Computed values

1. underdense amorphous InGaZnO4 of density 5.24 g/cm³, In atom (neighbours O at 2.11, 2.11, 2.17, 2.19 and 2.34 Å; H at 2.38 Å; nearest metal Ga at 2.84 Å; 2.38 Å from the defect) at interstitial H (charge 0; as H on metal; nearest metals Zn at 1.8 Å, In at 2.4 Å, Zn at 2.6 Å, In at 2.7 Å and Zn at 2.8 Å): r2SCAN (remark: a learned potential made the glass; the structure isn't a minimum in HSE06; this method's Ga and In couplings were 30 to 70% too small in two measured radicals; the isotropic part lacks core polarization; this form is never the stable one in HSE06) isotropic ¹¹⁵In hyperfine coupling -22.5 MHz, principal ¹¹⁵In hyperfine value (smallest in size) -5.9 MHz, principal ¹¹⁵In hyperfine value (middle in size) -30.1 MHz, principal ¹¹⁵In hyperfine value (largest in size) -31.4 MHz
2. O in place of one Si atom 5.4 Å below the Sc-terminated ScSi(010) surface, axes c < a < b, O relaxes off the site: BEEF-vdW on rescaled rev-vdW-DF2 geometries (remark: the same calculation in rev-vdW-DF2 missed its lab check on pure metals) substitution energy (O taken from gaseous H2O minus H2, Si returned to solid Si) 0.17 eV
3. beta-Ga2O3 (C2/m), vacancy on O's site, threefold (two tetrahedral Ga neighbors) O site, charge +2, no free-carrier scattering, 1e20 defects/cm³, 300 K, relaxation-time approximation: r²SCAN + T-matrix and Boltzmann transport (remark: this method missed its lab check on dopants that give free carriers; the defect's scattering is probably a little low; a lower structure may have been missed; this charge state may not be the stable one) phonon frequency (below which 50% of the heat is carried) 1.8 THz, phonon mean free path (below which 50% of the heat is carried) 78 nm
4. electron-impact dissociative attachment of YCl3(AsH3) gas forming YCl2(AsH3) and Cl⁻: CCSD(T)//ωB97X-D3(BJ) (remark: not checked against measurements) thermochemical threshold energy at 0 K 2.18 eV